DFT results

Compound	Functional	Remark	Result
reaction Mo((CH3)3CN)2(N(CH3)2)2* → Mo((CH3)3CN)2(N(CH3)2)* + N(CH3)2* on Mo(321)	rev-vdW-DF2	this method missed its lab check	intrinsic activation energy of the surface step, from the adsorbed reactant 0.18 eV; transition-state energy relative to the gas-phase reactant -4.43 eV
CCNH* → CCN* + H* on Ni/Si-terminated NiSi(111)	r²SCAN+rVV10//rev-vdW-DF2	the same calculation in rev-vdW-DF2 missed its lab check	intrinsic activation energy of the surface step, from the adsorbed reactant 1.47 eV
elementary step CH$_3$CH(CH$_3$)NC(CH$_3$)(O)NCH(CH$_3$)CH$_3$* + * → CH$_3$CH(CH$_3$)NC(CH$_3$)(O)NC(CH$_3$)CH$_3$* + H* on Co(0001)	rev-vdW-DF2	this method missed its lab check	intrinsic activation energy of the surface step, from the adsorbed reactant 0.46 eV
dissociation of adsorbed SiCl$_2$N(CH$_3$)$_2$ into adsorbed N(CH$_3$)$_2$ and SiCl$_2$ on the Si-terminated NiSi$_2$(111) surface	rev-vdW-DF2	this method missed its lab check	intrinsic activation energy of the surface step, from the adsorbed reactant 0.46 eV